CeNa₂SbTe₄ (space group #10) was studied in r2SCAN+rVV10, where its number of electrons in occupied 5d states per Ce atom equals 1.8, its number of electrons in occupied 4f states per Ce atom equals 1.2, its normalized first moment of the occupied Ce 4f projected density of states about the VBM equals -0.17 eV, its number of electrons in occupied 5s states per Sb atom equals 2.0, its normalized first moment of the occupied Sb 5s projected density of states about the VBM equals -9.01 eV and its number of electrons in occupied 5p states per Sb atom equals 2.6.
Within r2SCAN, Ir₅Sc₂GeSi₂ (space group #127) is found to have a number of electrons in occupied 4p states per Ge atom of 2.9, a mean energy of the filled germanium 4p states measured from the Fermi level of -4.62 eV, a number of electrons in occupied 3p states per Si atom of 2.8 and a mean energy of the filled silicon 3p states measured from the Fermi level of -5.49 eV.
Within r2SCAN, Ni₆Sr₃Si₂P₄ (space group #71) is found to have a number of electrons in occupied 3d states per Ni atom of 8.9, a mean energy of the filled nickel 3d states measured from the Fermi level of -2.44 eV, a number of electrons in occupied 3p states per Si atom of 3.3, a mean energy of the filled silicon 3p states measured from the Fermi level of -3.55 eV, a number of electrons in occupied 3p states per P atom of 4.1 and a mean energy of the filled phosphorus 3p states measured from the Fermi level of -4.01 eV.
Within r2SCAN+rVV10, La4Pd3Bi8 (space group P-4m2) is found to have a number of electrons in occupied 5d states per La atom of 2.1, a number of electrons in occupied 4f states per La atom of 0.2, a mean energy of the filled lanthanum 4f states measured from the Fermi level of -1.47 eV, a number of electrons in occupied 4d states per Pd atom of 9.3, a mean energy of the filled palladium 4d states measured from the Fermi level of -3.04 eV and a number of electrons in occupied 6s states per Bi atom of 1.7.
V₂ZrBa₃O₉ (space group #5) was studied in r2SCAN+U, where its number of electrons in occupied 2p states per O atom equals 5.1 and its normalized first moment of the occupied O 2p projected density of states about the VBM equals -3.14 eV.
Within r2SCAN, SnPd₇Sb₂Te₂ (space group #139) is found to have a number of electrons in occupied 5p states per Te atom of 4.1 and a mean energy of the filled tellurium 5p states measured from the Fermi level of -3.39 eV.
Within r2SCAN+rVV10, GaKPo₂ (space group #140) is found to have a number of electrons in occupied 3p states per K atom of 6.0, a normalized first moment of the occupied K 3p projected density of states about the VBM of -14.27 eV, a number of electrons in occupied 4s states per Ga atom of 1.2, a normalized first moment of the occupied Ga 4s projected density of states about the VBM of -5.98 eV, a number of electrons in occupied 4p states per Ga atom of 1.8 and a normalized first moment of the occupied Ga 4p projected density of states about the VBM of -4.01 eV.
Within r2SCAN, Ca3Al2 (space group C2/c) is found to have a number of electrons in occupied 3p states per Al atom of 3.2 and a mean energy of the filled aluminum 3p states measured from the Fermi level of -1.38 eV.
Within r2SCAN, TaIrBa₂O₆ (space group #225) is found to have a number of electrons in occupied 5p states per Ba atom of 5.9, a normalized first moment of the occupied Ba 5p projected density of states about the VBM of -12.14 eV, a number of electrons in occupied 5d states per Ir atom of 7.0, a normalized first moment of the occupied Ir 5d projected density of states about the VBM of -2.75 eV, a number of electrons in occupied 5d states per Ta atom of 2.5 and a normalized first moment of the occupied Ta 5d projected density of states about the VBM of -5.30 eV.
BaCrSn2F8 (space group P-1) was studied in r2SCAN+U+rVV10, where its number of electrons in occupied 5p states per Sn atom equals 0.9, its normalized first moment of the occupied Sn 5p projected density of states about the VBM equals -4.76 eV, its number of electrons in occupied 2p states per F atom equals 5.7 and its normalized first moment of the occupied F 2p projected density of states about the VBM equals -5.02 eV.
BiPb₂RbO₄ (space group #5) was studied in r2SCAN, where its number of electrons in occupied 4p states per Rb atom equals 5.9, its normalized first moment of the occupied Rb 4p projected density of states about the VBM equals -10.05 eV, its number of electrons in occupied 6s states per Pb atom equals 1.7, its normalized first moment of the occupied Pb 6s projected density of states about the VBM equals -5.83 eV, its number of electrons in occupied 6p states per Pb atom equals 1.2 and its normalized first moment of the occupied Pb 6p projected density of states about the VBM equals -2.22 eV.
Pd₈YBaB₂ (space group #191) was studied in r2SCAN, where its number of electrons in occupied 5p states per Ba atom equals 5.9, its mean energy of the filled barium 5p states measured from the Fermi level equals -13.05 eV, its number of electrons in occupied 4d states per Y atom equals 1.7, its mean energy of the filled yttrium 4d states measured from the Fermi level equals -3.51 eV, its number of electrons in occupied 4d states per Pd atom equals 9.3 and its mean energy of the filled palladium 4d states measured from the Fermi level equals -3.25 eV.